| Formula | Symmetry | System | measured | Theory | Remark | Result |
|---|---|---|---|---|---|---|
| AlGaHgTe$_{4}$ | I$\bar{4}$, #82 | - | - | PET-OMAD-S (machine-learned potential) | - | C44 24.49 GPa |
| Ag6InSn | P4/mmm | +2% uniaxial strain along [001] | - | PBEsol | - | unit cell dimension a 4.120 angstrom; c 8.482 angstrom; crystal density 10.16 g/cm³; mean nearest-neighbor separation 2.913 angstrom; smallest first-neighbour distance of indium 2.913 angstrom; largest In–ligand distance in the first coordination shell 2.946 angstrom |
| Hf2NS | Pmm2 | - | - | LDA | - | volume per atom 13.9 Å³/atom |
| alpha-cristobalite SiO2 | P41212 | - | - | WC | doubtful: it includes the strain energy of another functional's geometry | energy per atom referenced to the P6222 structure -17.40 meV atom⁻¹ |
| ordered Hf$_{0.5}$Ti$_{2.5}$CN | C2, #5 | - | - | WC | - | electronic DOS in a window of about ±0.2 eV centered on the Fermi energy 0.768 states/eV per atom |
| Ag$_{2}$CaPb$_{2}$Zr | P$\bar{6}$2m, #189 | pressurized to 6 GPa | - | PBE | - | dilatation ΔV/V -7.649 % |
| ordered Ge$_{0.6}$Si$_{0.4}$ | R$\bar{3}$m, #166 | +2.4% equibiaxial strain in (0001) | - | GFN1-xTB (tight binding) | - | energy relative to the unstrained structure 12.11 meV atom⁻¹; average of the two in-plane principal stresses (tension taken as positive) 3.290 GPa |
| RuRhCo8 | P3m1 | -2% uniaxial strain along [11-20] | - | MACE-MPA-0 (machine-learned potential) | - | volume per atom 11.6 Å³/atom |
| MgO$_{3}$Zn$_{2}$ | P3m1, #156 | - | - | PBEsol | - | unit cell dimension a 3.252 angstrom; c 15.47 angstrom; crystal density 4.757 g/cm³; mean nearest-neighbor separation 1.970 angstrom; smallest first-neighbour distance of zinc 1.972 angstrom; largest Zn–ligand distance in the first coordination shell 1.984 angstrom |
| ordered Hf$_{0.5}$Zr$_{0.5}$Se$_{2}$ | - | 2D sheet, uniaxial Δa/a$_{0}$ = +2%, with a the shortest lattice vector | - | LDA | doubtful: the gap is so narrow that the bands may be inverted | hole effective mass m$_{h}$* harmonically averaged over directions 0.149 m0 |
| L10 FeNi | P4/mmm, #123 | uniaxial strain ∥ [001]: +0.8% | - | EAM (force field) | - | lowest Γ-point phonon frequency excluding acoustic modes (imaginary reported as negative) 196.2 1/cm |
| MgO$_{4}$Sn$_{3}$ | P4mm, #99 | - | - | PBE+D3(BJ) | - | crystal density 5.342 g/cm³; mean nearest-neighbor separation 2.146 angstrom; unit cell dimension a 3.870 angstrom; c 9.224 angstrom; average nearest-neighbor distance at the 4-coordinate Mg site 1.984 angstrom |
| Hg3Zn3SeTe5 | P3m1 | - | - | PBE | doubtful: it includes the strain energy of another functional's geometry | formation energy from the elements -0.31 eV per atom |
| WMo | Cmme | +1.6% biaxial strain in the (001) plane, other dimensions held | - | SevenNet-0 (machine-learned potential) | - | energy relative to the unstrained structure 15.17 meV atom⁻¹; average of the two in-plane principal stresses (tension taken as positive) 8.970 GPa |
| GeMo$_{3}$NbSi$_{3}$ | Pm, #6 | - | - | r2SCAN | doubtful: it includes the strain energy of another functional's geometry | formation energy from the elements -0.21 eV per atom |
| ordered InTe$_{0.125}$S$_{0.125}$Se$_{0.75}$ | Cm, #8 | +0.8% equibiaxial strain in (100) | - | r2SCAN | - | effective mass of electrons 0.12 m0 |
| Hf$_{3}$S$_{4}$Se$_{2}$ | Cm, #8 | -1% equibiaxial strain in (010) | - | PBE+D3(BJ) | - | largest S–ligand distance in the first coordination shell 2.546 angstrom; out-of-plane strain ε$_{⊥}$ for the (010) orientation 0.264 % |
| ordered AlAs$_{0.5}$Sb$_{0.5}$ | R3m, #160 | +2% equibiaxial strain in (11$\bar{2}$0) | - | PBE | - | energy relative to the unstrained structure 7.602 meV atom⁻¹; average of the two in-plane principal stresses (tension taken as positive) 2.277 GPa |
| ordered Ba$_{0.8}$Sr$_{0.2}$O | I4/mmm, #139 | - | - | WC | - | volume per atom 20.0 Å³/atom |
| Ga$_{2}$NiS$_{4}$ | C2/m, #12 | uniaxial strain ∥ [010]: +1.5% | - | B3LYP | - | max. atomic spin moment m$_{s}$ 1.423 Bohr magnetons |
| Ga3InAs3Sb | Cm | - | - | PBEsol | - | calculated bandgap energy 0.00 eV |
| L12 Cu$_{3}$Zn | - | - | - | PBE | - | volume per atom 12.5 Å³/atom |
| NbTe$_{4}$W | - | 2D sheet | - | LDA | - | electronic DOS in a window of about ±0.2 eV centered on the Fermi energy 0.722 states/eV per atom |
| Cd2ZnTe3 | I-4m2 | - | - | PBEsol | without LO-TO splitting | maximum zone-center phonon frequency (no LO-TO splitting) 174 1/cm |
| WMoO6 | - | sheet, +2.4% uniaxial strain along a shortest lattice vector, other dimensions held | - | PW91 | doubtful | VBM depth below vacuum 7.96 eV |
| As$_{4}$CZr$_{4}$ | I4/mmm, #139 | -2.4% equibiaxial strain in (001) | - | PBEsol | - | calculated bandgap energy 0.00 eV |
| C$_{7}$Ta$_{5}$W$_{2}$ | R$\bar{3}$m, #166 | pressurized to 2.5 GPa | - | r2SCAN | - | dilatation ΔV/V -0.701 % |
| Nb | - | - | bulk modulus = 170 GPa (polycrystal, 293 K) | MEAM (force field) | - | B$_{0}$ 173 GPa |
| Au$_{2}$HgSiTe$_{4}$ | I$\bar{4}$2m, #121 | - | - | PBE+D3 | - | formation energy from the elements 0.00 eV per atom |
| Cd$_{2}$MgSTe$_{2}$ | Imm2, #44 | +2% equibiaxial strain in (100) | - | PBE | - | energy relative to the unstrained structure 4.584 meV atom⁻¹; average of the two in-plane principal stresses (tension taken as positive) 1.250 GPa |
| ZrPtGe | F-43m | at 4 GPa | - | GW (G₀W₀@PBE) | - | calculated bandgap energy 1.71 eV |
| GeI$_{3}$Na | R3m, #160 | - | - | r2SCAN | - | crystal density 3.479 g/cm³; mean nearest-neighbor separation 2.827 angstrom; unit cell dimension a 8.338 angstrom; c 11.33 angstrom; average nearest-neighbor distance at the 12-coordinate Na site 4.229 angstrom |